We ran r2SCAN-D4//ωB97X-D3(BJ) on the gas-phase ion-pair formation e⁻ + SiH3(CH2Ph) → SiH3⁻ + CH2Ph⁺ + e⁻ (remark: not checked against measurements) and found that its thermochemical threshold energy at 0 K is 8.93 eV. We ran CCSD(T)//ωB97X-D3(BJ) on the reaction CoO(OH)2(g) + e⁻ → CoO(OH)⁺(g) + OH⁻(g) + e⁻ (remark: not checked against measurements; some of this molecule's thresholds have a large triples correction; a ground state's spin is unsure) and found that its thermochemical threshold energy at 0 K is 11.32 eV. When the gas-phase ion-pair formation e⁻ + SiPhF2 → SiF2⁻ + Ph⁺ + e⁻ is calculated with B2GP-PLYP-D3(BJ)//ωB97X-D3(BJ) (remark: not checked against measurements), the thermochemical threshold energy at 0 K is 10.17 eV. When the gas-phase dissociative ionization e⁻ + MoCl4(OH) → MoCl4 + OH⁺ + 2 e⁻ is calculated with PBE0-D3(BJ)//ωB97X-D3(BJ) (remark: not checked against measurements), the thermochemical threshold energy at 0 K is 15.39 eV. When the gas-phase ion-pair formation e⁻ + Rh(PMe3) → Rh⁻ + PMe3⁺ + e⁻ is calculated with ωB97M-V//ωB97X-D3(BJ) (remark: not checked against measurements; an atom's spin-orbit lowering may be too small), the thermochemical threshold energy at 0 K is 9.01 eV. When the gas-phase dissociative electron attachment e⁻ + SOF → SF⁻ + O is calculated with B2GP-PLYP-D3(BJ)//ωB97X-D3(BJ) (remark: not checked against measurements), the thermochemical threshold energy at 0 K is 3.12 eV. We ran CCSD(T)//ωB97X-D3(BJ) on the gas-phase ion-pair formation e⁻ + GaMe(iPr) → GaMe⁺ + iPr⁻ + e⁻ (remark: not checked against measurements) and found that its thermochemical threshold energy at 0 K is 9.15 eV. When the gas-phase electron-impact dissociative ionization W(O)H2 + e⁻ → WH2⁺ (rearranged) + O + 2e⁻ is calculated with PBE0-D3(BJ)//ωB97X-D3(BJ) (remark: not checked against measurements), the thermochemical threshold energy at 0 K is 15.70 eV.